Simulation summary

[band alignment in G0W0 (on r²SCAN's bands)] trigonal BaSr2MgSi2O8(01-11) [P-3m1] (remark: about 2.4 eV more on a face of like energy): IP (G0W0, most stable surface) = 5.79 eV, G0W0 electron affinity = -2.14 eV
[HSEsol] monoclinic Mg7Ga16SnTe16Se16 [C2]: formation energy = -0.70 eV per atom
[r²SCAN] orthorhombic Li2PtO2 [Immm]: D_calc = 7.66 g/cc, formation energy with respect to competing phases = 27 meV/atom, cohesive energy Ec = 4.37 eV per atom
[a fit to the RPA's screening (on r²SCAN's bands)] Mg2CdO3 [Immm]: inverse screening length = 1.44 Å⁻¹
[HSE] rhombohedral InAsF6 [R-3]: computed lowest direct bandgap = 4.89 eV, computed SOC-corrected band gap = 4.71 eV
[r²SCAN] monoclinic LiBiSi2O6 [C2/c]: electronic part of the relative permittivity at the r²SCAN level = 3.44
[GGA-PBEsol] AuCu3-type NdPt3, compare: structure (remark: 4f levels left out): Eg (PBEsol) = 0.00 eV
[r²SCAN] trigonal Al35SnAs36 [P-3m1]: bulk modulus B0 = 92 GPa
[r²SCAN with spin-orbit coupling] hexagonal Sr3SbBO3 [P6_3/mmc]: VBM spin splitting (r2SCAN) = 0.000 meV, r2SCAN k-linear spin-splitting coefficient at the VBM = 0.00 eV Å, Rashba character of the spin texture around the valence band maximum in r²SCAN = 0.00 %, r²SCAN spin-splitting energy ΔE at the CBM = 0.000 meV, r²SCAN linear spin-splitting constant α_CBM = 0.00 eV Å
[r²SCAN] hexagonal Zr2Fe3Si(10-12) [P6_3/mmc]: E_surf = 2.38 J m⁻²
[r²SCAN+U] monoclinic Fe7Si4O16 [P2_1/c]: G = 61 GPa, tensile modulus = 160 GPa
[PBE0] Ba3La8EuF32 [P1]: formation energy = -4.28 eV per atom
[GGA-PBEsol] orthorhombic BiCd2O2(AsO4) [Cmc2_1]: D_calc = 7.21 g/cc, formation energy with respect to competing phases = -21 meV/atom
[r²SCAN+rVV10] monoclinic Na2Pb2S3 [C2/m]: volume = 27.9 Å³ per atom
[r²SCAN] monoclinic CdZn7O8(023) [Cm]: E_surf = 1.08 J m⁻²
[r²SCAN+rVV10] NaBiS2 [R-3m]: volume = 23.5 Å³ per atom